[r2SCAN] SrYPb6 in Fm-3m: energy of formation = -0.42 eV per atom